crystal  symmetry  case  theory  min. optical phonon freq. at Γ (imag. as negative) [cm-1]
Ga3Al2AsBi4  Imm2  -  DFT (PBEsol)  29.56
CaRhNiSi2  I-4m2  -1.2% uniaxial strain along [110]  DFT (PBEsol)  176.6